| Crystal | Case | Functional | Remark | Result |
|---|---|---|---|---|
| Ge(100)-(2×1), with one I on each dimer atom | etch step (*Ge)2(*GeI)GeI + HF(g) → (*Ge)2GeIF + *GeHI (HF breaking the Ge-Ge dimer bond), 1.28 nm² cell | HSE06-D3(BJ)//r2SCAN+rVV10 | not checked against measurements | pre-reaction adsorption energy, negative for a bound state -0.21 eV; E(product) − E(separated reactants) 0.94 eV; ΔE (separated reactants → product, best site) 0.77 eV |
| bare m-HfO2(-111) | reaction TaCl5 → TaCl4* + Cl* (dissociative adsorption), calculated in a cell of 1.31 square nanometers | rev-vdW-DF2//r2SCAN+rVV10 | not checked against measurements | adsorption energy prior to reaction (negative values indicate binding) -3.05 eV; energy of reaction from isolated reactants to product -3.15 eV; ΔE_rxn relative to the separated reactants, best site found -3.37 eV |
| α-cristobalite SiO2(101) at a single-silanol coverage of 4.9 groups/nm² | etch step (*CH2)SiF3 + HF(g) → *CH3 + SiF4(g) (HF breaking the last Si-C back bond), computational cell spanning 1.63 nm² in the surface plane | RPBE//r2SCAN+rVV10 | not checked against measurements | pre-reaction adsorption energy (negative = favorable) -0.37 eV; relative energy of the separated products (separated reactants = 0) -1.28 eV; energy of the adsorbed products relative to the separated reactants -1.21 eV; desorption energy of the gas-phase product -0.07 eV |
| Si0.5Ge0.5(100)-(2×1), with one H on each dimer atom | etch step (*Si)2(*SiH)GeF + HF(g) → (*Si)2GeF2 + *SiH2 (HF breaking the Ge-Si dimer bond), initial first coordination shell of one Ge: F at 1.76 Å and Si at 2.40, 2.41, 2.45 Å, in-plane cell area 1.22 nm² | r2SCAN+rVV10 | not checked against measurements; one random arrangement of the alloy | pre-reaction adsorption energy, negative for a bound state -0.56 eV |
| amorphous InGaZnO4 with a surface OH density of 6.9 nm⁻² | reaction O-H* + ZrCp(NMe2)3 → O-Zr(C5H5)(NMe2)2* + HNMe2 (first ligand exchange), calculated in a cell of 1.16 square nanometers | rev-vdW-DF2//r2SCAN+rVV10 | not checked against measurements; one patch of a glass that a learned potential made | adsorption energy prior to reaction (negative values indicate binding) -2.26 eV; ΔE from infinitely separated reactants to infinitely separated products -1.39 eV; final-state energy with the by-product desorbed, referenced to the isolated reactants (best site found) -2.35 eV; ΔE (separated reactants → adsorbed products, before desorption) -1.87 eV; desorption energy E_des of the gaseous product 0.49 eV |
| hydrogen-terminated silicon (110) with one Si-H bond per top-layer atom | etch step (*Si)(*SiH)2SiBr + HBr(g) → (*SiH)2SiBr2 + *SiH (HBr breaking the Si-Si back bond), computational cell spanning 1.25 nm² in the surface plane | rev-vdW-DF2//r2SCAN+rVV10 | not checked against measurements | pre-reaction adsorption energy (negative = favorable) -0.22 eV; E(product) − E(separated reactants) -0.43 eV |
| OH/H-terminated AlN(10-10), with one OH per surface Al and one H per surface N | reaction O-H* + SiH3(NiPr2) → O-SiH3* + HNiPr2 (first ligand exchange), cell cross-section 0.93 nm² parallel to the surface | HSE06-D3(BJ)//r2SCAN+rVV10 | not checked against measurements | adsorption energy prior to reaction, negative for binding -0.70 eV; reaction energy after desorption of the gaseous product, relative to the separated reactants -0.84 eV; reaction energy ΔE, separated reactants → adsorbed products (before desorption) -1.50 eV; E_des of the gaseous product 0.66 eV |
| H-covered InN(0001)-2×2 with N adatoms | reaction GaCl3(g) + H* → GaCl2* + HCl(g) (exchange with a surface group; the molecule's Cl atom bonds to the surface group's H atom, and the rest of the molecule stays on the surface) at a surface N adatom, 1.30 nm² cell | rev-vdW-DF2//r2SCAN+rVV10 | not checked against measurements | adsorption energy prior to reaction, negative for binding -2.67 eV; reaction energy after desorption of the gaseous product, relative to the separated reactants 0.20 eV |
| β-Si3N4(0001) (OH: 6.0 nm⁻², NH: 6.0 nm⁻²) | etch step (*N)SiF3 + HCl(g) → *NH + SiClF3(g) (HCl breaking the last Si-N back bond; once the site has reacted with 2 HF), computational cell spanning 1.50 nm² in the surface plane | RPBE//r2SCAN+rVV10 | not checked against measurements; a proton is already shared or passed in the adsorbed state; other bonds change too; the reference surface relaxed to a lower form; the surface is metastable, as it has a lower form | pre-reaction adsorption energy (negative = favorable) -0.19 eV |
| hydroxylated rutile SnO2(110) with 4.7 terminal OH and 4.7 bridging OH per nm² | reaction O-H* + SnEt4 → O-SnEt3* + C2H6 (first ligand exchange), cell cross-section 1.29 nm² parallel to the surface | r2SCAN+rVV10 | not checked against measurements; sensitive to the slab's thickness | adsorption energy prior to reaction, negative for binding -0.72 eV; best-site reaction energy including product desorption, from separated reactants to separated products (best of the sites found) -1.35 eV |
| bare amorphous Al2O3 | ligand transfer O* + Hacnac → O-H* + acnac* (acnac = 4-iminopent-2-en-2-olate), which hands acnac to a top Al atom (originally bonded to 3 O), 1.11 nm² cell | rev-vdW-DF2//r2SCAN+rVV10 | not checked against measurements; one patch of a glass that a learned potential made | pre-reaction adsorption energy, negative for a bound state -1.95 eV; E(product) − E(separated reactants) -2.23 eV; E_product − E_reactants, with the surface in its lowest-energy form found -2.38 eV |
| clean AlAs(110) | reaction SbH3(g) → SbH2* + H* (dissociative adsorption; SbH2 goes to the Al atom and H to the As atom) at two bonded surface atoms (bare Al and bare As), 1.36 nm² cell | rev-vdW-DF2//r2SCAN+rVV10 | not checked against measurements | adsorption energy prior to reaction (negative values indicate binding) -0.68 eV; energy of reaction from isolated reactants to product -0.35 eV; ΔE_rxn relative to the separated reactants, best site found -1.10 eV |
| ScF3(100) at its fivefold site | ligand transfer F* + GeCl4 → Cl* + GeFCl3, which hands Cl to a top Sc atom (originally bonded to 5 F), 1.62 nm² cell | RPBE//r2SCAN+rVV10 | not checked against measurements | pre-reaction adsorption energy, negative for a bound state 0.88 eV; ΔE_r from isolated reactants to desorbed products 0.42 eV; reaction energy before product desorption, relative to the separated reactants 0.68 eV; desorption energy (E_des) of the gas-phase product -0.26 eV |